Within r²SCAN+U, Yb$_{2}$CuOsO$_{6}$ (space group C2/m, No. 12) is found to have an unscreened plasma frequency of 0.44 eV, a Fermi-surface rms average of v$_{F}$ of 0.23 ×10⁵ m/s, a bulk resistivity × electron mean free path of 75.3 ×10⁻¹⁶ Ω m², a minimum plasma energy ħω_p of 0.28 eV, a largest intraband plasma frequency of 0.52 eV and a resistivity scaling figure of merit ρλ for the best axis of 59.9 ×10⁻¹⁶ Ω m².